First-principles data

According to PBEsol, NaBiHf2O6 (space group R3) (+3% uniaxial strain along [11-20], other dimensions held) has a calculated direct gap E_g,dir of 3.324 eV.
At the HSE06 level, LiKO (space group R3m, No. 160) shows a calculated direct gap E_g,dir of 3.401 eV.
At the HSE06 level, AlB2Sb3 (space group P3m1, No. 156) shows a calculated direct gap E_g,dir of 0.642 eV.
At the TASK level, AgAlSnTe4 (space group I-4, No. 82) shows a calculated direct gap E_g,dir of 1.583 eV.
According to rSCAN, ZrSn2S4Se2 (space group P3m1, No. 156) (at 4 GPa) has a calculated direct gap E_g,dir of 1.375 eV.
At the HSE06 level, TiSi3C4 (space group P3m1) (+1.6% uniaxial strain along [1-100]) shows a calculated direct gap E_g,dir of 2.230 eV.
At the B3PW91 level, PoTeSe4 (space group P2/m) (+1.8% shear strain between [100] and [010]) shows a calculated direct gap E_g,dir of 0.992 eV.
According to N12, Al3N2P (space group I-4m2, No. 119) has a calculated direct gap E_g,dir of 0.732 eV.